Calculated properties

| Crystal | Space group | Functional | Atomic volume [Å³ per atom] |
|---|---|---|---|
| Cs₂AgAuTiS₄ | C222, #21 | r²SCAN | 27.9 |
| HfV3 | Fm-3m | HSE06 | 15.1 |